| Compound | Space group | Case | experiment | Functional | Remark | Result |
|---|---|---|---|---|---|---|
| trigonal PbSb2O6 | P-31m, no. 162 | - | a = 5.3, c = 5.37 Å (PbSb2O6 type) | GGA-PBEsol | - | lattice constant a 5.334 Å; lattice constant c 5.366 Å; density 6.866 g/cm³; mean distance to the nearest neighbour 2.070 Å; mean distance from Sb to its 6 nearest neighbours 2.010 Å |
| wurtzite HgTe | P63mc | (10-10) surface, 15.9 Å film | - | GGA-PBE | doubtful: it includes the strain energy of another functional's geometry | surface energy 0.08 J/m2 |
| tetragonal BaSrMoO4 | I4mm, no. 107 | - | - | DFT-LDA | - | volume 14.2 Å³/atom |
| tetragonal ordered MgSn0.5Si0.5N2 | I-4, no. 82 | neutral Mg vacancy (site 1 of 2), 32-atom supercell, referenced to the pure elements | - | GGA-PBEsol | - | defect formation energy 6.63 eV |
| CaTiB4C4 | P4/m | neutral Ti vacancy, 40-atom cell | - | GGA-PBE | - | density of states within about 0.4 eV of the Fermi level 0.163 states/eV per atom |
| monoclinic ordered Sc0.5In0.125Al0.375N | P2/m, no. 10 | - | - | GGA-PBEsol | - | hole mass (harmonic mean over directions) 0.329 m_e; shear modulus (Hill average) 156.3 GPa; Young's modulus (Hill average) 377.1 GPa |
| tetragonal Pb3Sn2SeTe4 | I4mm, no. 107 | (100) surface, film thickness 8.9 Å | - | r²SCAN | - | ionization energy 4.61 eV |
| SbSeBr | Pnma | neutral Sb vacancy, 24-atom cell, from the pure elements | - | PBE+D3 | doubtful: it includes the strain energy of another functional's geometry | defect formation energy 2.45 eV |